r²SCAN gives BaGe$_3$ (I4/mmm) an average partial charge on barium by Bader partitioning of 1.22 e and an average partial charge on germanium by Bader partitioning of -0.41 e.
r²SCAN gives MgFe$_4$B$_4$ (P4$_2$/n) an average partial charge on magnesium by Bader partitioning of 1.67 e, an average partial charge on iron by Bader partitioning of 0.24 e and an average partial charge on boron by Bader partitioning of -0.66 e.